First-principles data

As1 Ge1 Se1 [Pnna, No. 52], interstitial iron atom (Fe_{i}) | r²SCAN+rVV10 (remark: a lower state may be missing) | no. of unpaired electrons for defect charge +2 4 | no. of unpaired electrons for defect charge +1 3 | no. of unpaired electrons for defect charge 0 2 | no. of unpaired electrons for defect charge -1 1 | no. of unpaired electrons for defect charge -2 0.0 | no. of unpaired electrons for defect charge -3 3
3C-SiC [F-43m], Ni on Si's site | r2SCAN | no. of unpaired electrons for defect charge +2 0.0 | no. of unpaired electrons for defect charge +1 1 | no. of unpaired electrons for defect charge 0 2 | no. of unpaired electrons for defect charge -1 3 | on-site magnetic moment of Ni in the +1 charge state, integrated over the PAW sphere 0.49 μ_B | on-site magnetic moment of Ni in the 0 charge state, integrated over the PAW sphere 1.03 μ_B
aluminium arsenide (AlAs), interstitial iron atom (Fe_{i}) | r2SCAN (remark: a lower state may be missing) | no. of unpaired electrons for defect charge +2 4 | no. of unpaired electrons for defect charge +1 3 | no. of unpaired electrons for defect charge 0 2 | on-site magnetic moment of Fe in the +2 charge state, integrated over the PAW sphere 3.15 μ_B | on-site magnetic moment of Fe in the +1 charge state, integrated over the PAW sphere 2.76 μ_B | on-site magnetic moment of Fe in the 0 charge state, integrated over the PAW sphere 2.12 μ_B
MgO [Fm-3m], B on O's site | r2SCAN (remark: the spin is unsure) | no. of unpaired electrons for defect charge +5 0.0 | no. of unpaired electrons for defect charge +4 1 | no. of unpaired electrons for defect charge +3 0.0 | no. of unpaired electrons for defect charge 0 3 | no. of unpaired electrons for defect charge -1 2 | no. of unpaired electrons for defect charge -2 1